Calculations on rhombohedral cesium hexafluorovanadate(V) [R-3] with r2SCAN+rVV10 yield a magnetic moment of 0.00 μB/atom.

Calculations on BaSrAu4O4 [I-4m2] with r2SCAN+rVV10 yield a magnetic moment of 0.00 μB/atom.

Calculations on cubic GdScAu<sub>2</sub> [Fm-3m] with DFT-r2SCAN yield a volume of 21.6 Å³/atom.

With DFT-r2SCAN, we obtain for hexagonal MgNi<sub>3</sub>Be<sub>2</sub> [P6/mmm] a shear modulus of 76 GPa and a Young's modulus of 193 GPa.

Calculations on Cs2Ta3I9 [C2/m] with rev-vdW-DF2 yield a density of 6.10 g/cm³ and an energy above competing phases of 18 meV/atom.

With HSEsol, we obtain for CsTlTiO3 [P21] a calculated least direct gap of 4.17 eV, a density of 5.99 g/cm³ and an energy above competing phases of 43 meV/atom.

Calculations on monoclinic Si<sub>5</sub>As<sub>3</sub>H [C2/m] (gap: G0W0, wavelength: 589, thickness: 500) with G0W0@r2SCAN yield a calculated band gap by G0W0 to which the spectrum is moved of 1.81 eV.

With DFT-r2SCAN, we obtain for tetragonal FeCuP [P4/nmm] a largest atomic moment of 1.33 μB, a magnetisation of 0.00 T, a size of the spin polarisation at Fermi level of 0.0 % and a lead of parallel spins over the best other order of -22 meV per magnetic atom.

Calculations on rhombohedral CrSn<sub>2</sub>NbO<sub>6</sub> [R3] with r2SCAN+rVV10 yield a calculated band gap of 1.54 eV.

With DFT-r2SCAN, we obtain for monoclinic CdThF<sub>6</sub> [C2/m] a density of 7.49 g/cm³, an energy above competing phases of 6 meV/atom and a cohesive energy of 5.24 eV/atom.

Calculations on monoclinic CsFeF<sub>3</sub> [C2/m] with r2SCAN+U yield a formation energy of -2.75 eV/atom.

With evGW0 from PBE, we obtain for monoclinic ZnZrTa<sub>2</sub>O<sub>8</sub> [P2] a least direct gap by evGW0 of 5.87 eV.